| Compound | Case | Theory | Remark | Result |
|---|---|---|---|---|
| Si(100)-(2×1), with one OH and one H on each dimer, and every OH on the same side of the row | surface O atom (bonded to H, and to Si of the adsorbate; donating an H bond to O; 1.8 Å above the adsorbate-free surface's top heavy atom) beside reacted SiHCl3 (split into Cl2H2OSi (with OH from the slab, with no bond to the surface) and Cl (on Si)), coverage 0.85 per nm² | r²SCAN+rVV10 | other products may be lower | O–H bond length 0.98 Å; surface–adsorbate O–Si bond length 1.61 Å; donated H-bond length (H···O) 1.77 Å |
| amorphous SiO₂ with a surface OH density of 4.1 nm⁻² | O atom (in Cl2HOSi; bonded to H and Si; donating an H bond to O) of the adsorbed product of the step O-SiCl3* + H2O → O-SiCl2(OH)* + HCl (earlier: SiCl4 binds at O-H and loses Cl as HCl), coverage 0.69 per nm² | r²SCAN+rVV10 | one small patch, and a learned potential made the glass; the surface is metastable, as it has a lower form; the product may have lower forms | O–H bond length 0.98 Å; O–Si bond length 1.60 Å; donated H-bond length (H···O) 1.82 Å; height relative to the topmost heavy atom of the surface before adsorption 0.9 Å |
| hydroxylated monoclinic HfO2(-111), with 2.3 terminal OH and 2.3 bridging OH per nm² | O atom (in HMoO3; bonded to H and Mo) of the adsorbed product of the step O-MoO2Cl* + H2O → O-MoO2(OH)* + HCl (earlier: MoO2Cl2 binds at O-H and loses Cl as HCl), coverage 0.76 per nm² | r²SCAN+rVV10 | the product may have lower forms | O–H bond length 0.96 Å; O–Mo bond length 1.87 Å; height relative to the topmost heavy atom of the surface before adsorption 2.5 Å |
| hydroxylated α-Al₂O₃(0001) (15.3 bridging OH/nm²) | surface O atom (bonded to H and 2 Al, and to Hf of the adsorbate; donating an H bond to O; level with the adsorbate-free surface's top heavy atom) beside the adsorbed product of the step O-H* + O-HfCl3* → (O)2HfCl2* + HCl (earlier: HfCl4 binds at O-H and loses Cl as HCl), coverage 0.73 per nm² | r²SCAN+rVV10 | the product may have lower forms | O–H bond length 0.97 Å; minimum O–Al bond length 1.82 Å; length of the longest oxygen–aluminum bond 1.92 Å; surface–adsorbate O–Hf bond length 2.59 Å; donated H-bond length (H···O) 2.30 Å |